Computed values

orthorhombic NiPd₂Co (space group Pmm2, no. 25) was studied in PBE, where its lattice parameter along the a axis equals 2.678 Å, its b-axis length equals 3.659 Å, its unit-cell edge length c equals 5.429 Å, its crystallographic density Dx equals 10.32 g/cm³ and its mean NN distance equals 2.542 Å.